Computed values

[DFT (r2SCAN)] monoclinic SnHgAgCuSe₂Te₂ (C2, #5), -0.8% biaxial strain parallel to (010): lowest optical phonon at the zone centre (negative if imaginary) = 20.97 cm⁻¹
[DFT (PBEsol)] rhombohedral NiPt (R3̄m, #166): volume = 13.0 Å³/atom